r²SCAN gives Sr₂IrPtAl₄ (#38) a mean Bader charge (Sr) of 1.36 e, a mean Bader charge (Ir) of -4.25 e, a mean Bader charge (Pt) of -3.79 e and a mean Bader charge (Al) of 1.33 e. r²SCAN+rVV10 predicts that Hg₂(H₂S)(SH) (#1) has a nearest neighbours (H–S) of 1.35 Å and a nearest neighbours (Hg–S) of 2.71 Å.